[r²SCAN] SmTh2Al6 in No. 191: heat of formation = -0.5 eV per atom
[r²SCAN] Zr2Al4C5 in No. 166, helium at an interstitial site: binding energy (BE) of one additional He atom = -1.90 eV, ΔV_rel(He_i) = 3.2 Å3, Δμ_tot of the cell upon incorporation of a single He atom = 0.00 Bohr magnetons
[r²SCAN] Ti6Sn2C5 in R-3m: total magnetic moment per atom = 0.0 μB/atom
[HSE] Ca3AsCl3 in Pm-3m: computed band-gap energy = 2.7 eV
[r²SCAN] AcMgSi in P4/nmm, (103) surface: surface formation energy = 0.9 J/m2
[r²SCAN] AgHg(001) surface in No. 51, same facet, different termination: surface formation energy = 0.5 J/m2
[r²SCAN+rVV10] ZrGeTe in P4/nmm, (001) surface: electron work function = 4.8 eV
[GGA-PBE] KBaPt4 in No. 216: mean atomic volume = 21 Å3/atom
[r²SCAN] NpNSe in P4/nmm: total magnetic moment per atom = 0.0 μB/atom
[r²SCAN+rVV10] TaNbO2N2 in No. 2: mean atomic volume = 11 Å3/atom
[our DFT code (PBEsol)] Si: silicon with 3 B and 1 Ga added, and 3 Si removed, in charge state −1, structure ed2cf4: net change in energy since the start = -0.98 eV
[VASP (PBE, initial state)] H2N-Si(NH)-Si-H dimer structure (ε = +1.5%): N(1s) core-electron binding energy shift = 0.18 eV, Si 2p XPS shift of the left-hand atom = 0.39 eV